crystal	method	remark	zero-frequency dielectric constant
amorphous Sn68Zn32 oxide	r2SCAN	a learned potential made the glass	13.567
melt-quenched amorphous (HfO<sub>2</sub>)<sub>0.438</sub>(La<sub>2</sub>O<sub>3</sub>)<sub>0.219</sub>(Al<sub>2</sub>O<sub>3</sub>)<sub>0.188</sub>(Ta<sub>2</sub>O<sub>5</sub>)<sub>0.156</sub>	r2SCAN	a learned potential made the glass	19.077
melt-quenched amorphous (HfO<sub>2</sub>)<sub>0.684</sub>(Lu<sub>2</sub>O<sub>3</sub>)<sub>0.23</sub>(Al<sub>2</sub>O<sub>3</sub>)<sub>0.086</sub>	r2SCAN	a learned potential made the glass	15.278
amorphous Ge49Se29Te17S5	r2SCAN	a learned potential made the glass	23.680
melt-quenched amorphous (Ta<sub>2</sub>O<sub>5</sub>)<sub>0.504</sub>(ZrO<sub>2</sub>)<sub>0.496</sub>	r2SCAN	a learned potential made the glass	20.684
melt-quenched amorphous (SiO<sub>2</sub>)<sub>0.67</sub>(BaO)<sub>0.33</sub>	r2SCAN	a learned potential made the glass	8.477
melt-quenched amorphous (Al<sub>2</sub>O<sub>3</sub>)<sub>0.562</sub>(TiO<sub>2</sub>)<sub>0.297</sub>(MgO)<sub>0.141</sub>	r2SCAN	a learned potential made the glass	12.306
melt-quenched amorphous Si<sub>68</sub>N<sub>14</sub>H<sub>18</sub> (at.%, 2.015 g/cm3)	r2SCAN	a learned potential made the glass	10.785
melt-quenched amorphous (Ta<sub>2</sub>O<sub>5</sub>)<sub>0.754</sub>(GeO<sub>2</sub>)<sub>0.246</sub>	r2SCAN	a learned potential made the glass	16.133
melt-quenched amorphous (In<sub>2</sub>O<sub>3</sub>)<sub>0.299</sub>(Ga<sub>2</sub>O<sub>3</sub>)<sub>0.194</sub>(SnO<sub>2</sub>)<sub>0.343</sub>(ZnO)<sub>0.164</sub>	r2SCAN	a learned potential made the glass	14.902
amorphous Si37Ge27Te36	r2SCAN	a learned potential made the glass	18.178
melt-quenched amorphous (Al<sub>2</sub>O<sub>3</sub>)<sub>0.266</sub>(SiO<sub>2</sub>)<sub>0.405</sub>(BaO)<sub>0.329</sub>	r2SCAN	a learned potential made the glass	8.183
melt-quenched amorphous (HfO<sub>2</sub>)<sub>0.536</sub>(ZrO<sub>2</sub>)<sub>0.346</sub>(Ta<sub>2</sub>O<sub>5</sub>)<sub>0.061</sub>(Al<sub>2</sub>O<sub>3</sub>)<sub>0.056</sub>	r2SCAN	a learned potential made the glass	18.138
amorphous Al34B33Si33 oxide	r2SCAN	a learned potential made the glass	4.886
melt-quenched amorphous Si<sub>0.63</sub>B<sub>0.37</sub>O<sub>1.507</sub>N<sub>0.205</sub>	r2SCAN	a learned potential made the glass	4.134
amorphous Al54Ti46 oxide	r2SCAN	a learned potential made the glass	16.208